[r²SCAN on r²SCAN+rVV10 geometries] freestanding anatase-phase (I41/amd) TiO2 nanosheet with (110) faces and 18 cation layers, before adsorption (remark: not checked against measurements; these methods wrongly put other TiO2 phases below rutile): energy relative to bulk rutile (P42/mnm) = 192.3 meV per cation, energy of the parent bulk crystal relative to bulk rutile (P42/mnm) = -42.5 meV per cation